With DD-RSH-CAM, we obtain for Pb on Li's site in ferroelectric LiTaO3 (R3c) (remark: this charge state isn't settled) a nearest-neighbor Pb-O distance (charge state +3) of 2.08 Å, a Pb displacement from the ideal lattice site, charge state +3 of 0.04 Å, a nearest-neighbor Pb-O distance (charge state +1) of 2.32 Å and a Pb displacement from the ideal lattice site, charge state +1 of 0.41 Å.

With DD-RSH-CAM, we obtain for Pb on Zr's site in ZrSiO4 (I41/amd) (remark: this charge state isn't settled) a nearest-neighbor Pb-O distance (charge state -2) of 2.35 Å and a Pb displacement from the ideal lattice site, charge state -2 of 0.00 Å.